{"compound": "orthorhombic gallium", "space_group": "Cmcm", "method": "r2SCAN+SOC", "remark": "not checked against measurements; the lattice has imaginary phonons at 295 K in one or more functionals", "combined area of the spin-up and spin-down Fermi surfaces [Å⁻²]": 42.7, "⟨vF⟩ [×10⁵ m/s]": 16.6, "N(EF) [states/(eV atom)]": 0.310}
{"compound": "LaPt", "space_group": "Cmcm", "method": "TASK", "remark": "not checked against measurements", "combined area of the spin-up and spin-down Fermi surfaces [Å⁻²]": 27.9, "⟨vF⟩ [×10⁵ m/s]": 6.71, "N(EF) [states/(eV atom)]": 0.711}
{"compound": "θ-TaN", "space_group": "P-6m2", "method": "RPBE", "remark": "not checked against measurements", "combined area of the spin-up and spin-down Fermi surfaces [Å⁻²]": 1.50, "⟨vF⟩ [×10⁵ m/s]": 4.14, "N(EF) [states/(eV atom)]": 0.0338}
{"compound": "AuAl", "space_group": "P21/m", "method": "LAK", "remark": "not checked against measurements", "combined area of the spin-up and spin-down Fermi surfaces [Å⁻²]": 22.4, "⟨vF⟩ [×10⁵ m/s]": 11.9, "N(EF) [states/(eV atom)]": 0.212}
{"compound": "Cu3Au-type HfIr3", "method": "DFT-HSE06", "remark": "not checked against measurements", "combined area of the spin-up and spin-down Fermi surfaces [Å⁻²]": 31.8, "⟨vF⟩ [×10⁵ m/s]": 7.75, "N(EF) [states/(eV atom)]": 0.464}
{"compound": "epsilon-Cu3Sn", "space_group": "Pmmn", "system": "with the a axis shorter than b", "method": "LAK", "remark": "not checked against measurements", "combined area of the spin-up and spin-down Fermi surfaces [Å⁻²]": 31.5, "⟨vF⟩ [×10⁵ m/s]": 11.1, "N(EF) [states/(eV atom)]": 0.251}
{"compound": "PdAl2", "space_group": "Fm-3m", "method": "RPBE", "remark": "not checked against measurements", "combined area of the spin-up and spin-down Fermi surfaces [Å⁻²]": 38.0, "⟨vF⟩ [×10⁵ m/s]": 11.1, "N(EF) [states/(eV atom)]": 0.397}
{"compound": "Au2TiAl", "space_group": "Fm-3m", "method": "DFT-PBEsol", "remark": "not checked against measurements; the lattice has imaginary phonons at 295 K in one or more functionals", "combined area of the spin-up and spin-down Fermi surfaces [Å⁻²]": 25.2, "⟨vF⟩ [×10⁵ m/s]": 5.31, "N(EF) [states/(eV atom)]": 0.522}
{"compound": "tetragonal LuPd2Si2", "space_group": "I4/mmm", "method": "DFT-r2SCAN", "remark": "not checked against measurements", "combined area of the spin-up and spin-down Fermi surfaces [Å⁻²]": 27.7, "⟨vF⟩ [×10⁵ m/s]": 7.09, "N(EF) [states/(eV atom)]": 0.415}
{"compound": "δ′-Al3Li", "space_group": "Pm-3m", "method": "RPBE", "remark": "not checked against measurements", "combined area of the spin-up and spin-down Fermi surfaces [Å⁻²]": 37.4, "⟨vF⟩ [×10⁵ m/s]": 12.3, "N(EF) [states/(eV atom)]": 0.326}
{"compound": "orthorhombic Ti3B4", "space_group": "Immm", "method": "DFT-r2SCAN", "remark": "not checked against measurements", "combined area of the spin-up and spin-down Fermi surfaces [Å⁻²]": 21.8, "⟨vF⟩ [×10⁵ m/s]": 4.77, "N(EF) [states/(eV atom)]": 0.297}
{"compound": "NbRh", "space_group": "P2/m", "method": "DFT-PBEsol", "remark": "not checked against measurements; the lattice has imaginary phonons at 295 K in one or more functionals", "combined area of the spin-up and spin-down Fermi surfaces [Å⁻²]": 40.8, "⟨vF⟩ [×10⁵ m/s]": 4.70, "N(EF) [states/(eV atom)]": 0.991}